Computed values

r2SCAN+rVV10 predicts that a Si atom (in C3H9Si; bonded to 3 C, and to O of the surface) of the adsorbed product of the step O-H* + SiMe3(NMe2) → O-SiMe3* + HNMe2 on SiO2 (amorphous, dried, strained and exposed Si, free OH: 1.4/nm²) (adsorbate coverage of 0.69 per nm²) (remark: one small patch, and a learned potential made the glass; the surface is metastable, as it has a lower form; the product may have lower forms) has a bonded Si–C distance of 1.86 Å, an interatomic distance of the Si-O bond (adsorbate to substrate) of 1.65 Å and a height above the topmost non-hydrogen atom of the adsorbate-free surface of 0.8 Å.
r2SCAN+rVV10 predicts that a Si atom (bonded to C and 3 Cl, and to O of the surface) of intact adsorbed Si(nPr)Cl3 on hydroxylated (-111) surface of monoclinic HfO2 with 2.3 terminal and 2.3 bridging OH groups per nm² (adsorbate coverage of 0.76 per nm²) (remark: at best metastable, as a reacted form is lower) has a bonded Si–C distance of 1.86 Å, a Si-Cl bond length (min) of 2.14 Å, a longest Si–Cl bond of 2.32 Å, an interatomic distance of the Si-O bond (adsorbate to substrate) of 1.71 Å and a height above the topmost non-hydrogen atom of the adsorbate-free surface of 1.5 Å.
r2SCAN+rVV10 predicts that a Si atom (in C3H9Si; bonded to 3 C, and to O of the surface) of the adsorbed product of the step SiMe3(NMe2) → SiMe3* + NMe2* on clean m-ZrO2(-111) (adsorbate coverage of 0.75 per nm²) (remark: the product may have lower forms) has a bonded Si–C distance of 1.87 Å, an interatomic distance of the Si-O bond (adsorbate to substrate) of 1.66 Å and a height above the topmost non-hydrogen atom of the adsorbate-free surface of 1.8 Å.
r2SCAN+rVV10 gives a Si atom (in C3H9Si; bonded to 3 C, and to Ir of the surface) of the adsorbed product of the step SiHMe3 → SiMe3* + H* on clean Ir(111) (adsorbate coverage of 0.98 per nm²) (remark: the product may have lower forms) a bonded Si–C distance of 1.88 Å, an interatomic distance of the Si-Ir bond (adsorbate to substrate) of 2.42 Å and a height above the topmost non-hydrogen atom of the adsorbate-free surface of 2.5 Å.
r2SCAN+rVV10 gives a Si atom (in CH3Cl2Si; bonded to C and 2 Cl, and to Co of the surface) of reacted SiMeCl3 (split into CH3Cl2Si (on Co and Si) and Cl (on Co and Si)) on adsorbate-free (111) surface of CoSi2 with Si/Co/Si as its top three atomic layers (adsorbate coverage of 0.91 per nm²) (remark: other products may be lower) a bonded Si–C distance of 1.86 Å, a Si-Cl bond length (min) of 2.10 Å, a longest Si–Cl bond of 2.27 Å, an interatomic distance of the Si-Co bond (adsorbate to substrate) of 2.23 Å and a height above the topmost non-hydrogen atom of the adsorbate-free surface of 1.8 Å.
r2SCAN+rVV10 gives a Si atom (in C2H6ClSi; bonded to 2 C and Cl, and to N of the surface) of reacted SiMe3Cl (split into C2H6ClSi (on Ga and N) and CH3 (on Ga)) on bare GaN(10-10) (coverage 1.01 per nm²) (remark: other products may be lower) a bonded Si–C distance of 1.86 Å, a bonded Si–Cl distance of 2.20 Å, an interatomic distance of the Si-N bond (adsorbate to substrate) of 1.73 Å and a height above the topmost non-hydrogen atom of the adsorbate-free surface of 1.9 Å.